| Crystal | System | Method | Remark | Decimal logarithm of the permeability P (mol m⁻¹ s⁻¹ Pa⁻¹) of that simulation cell in the dilute-gas limit at 200 °C | Decimal logarithm of the permeability P (mol m⁻¹ s⁻¹ Pa⁻¹) of that simulation cell in the dilute-gas limit at 400 °C | Decimal logarithm of the permeability P (mol m⁻¹ s⁻¹ Pa⁻¹) of that simulation cell in the dilute-gas limit at 900 °C |
|---|---|---|---|---|---|---|
| SiO2 (amorphous, low density) | one Cl2 molecule, diffusion bottleneck of a single cell, in an Si10O10 ring, centered 2.78 Å from the closest atom of the guest-free glass, closest contact d(Cl–O) = 2.86 Å | transition-state theory on r2SCAN+rVV10 | not checked against measurements; the glass is a bond-switching model; uncertain by an order of magnitude or more; a real film may be far more permeable | -14.7 | -14.7 | -14.6 |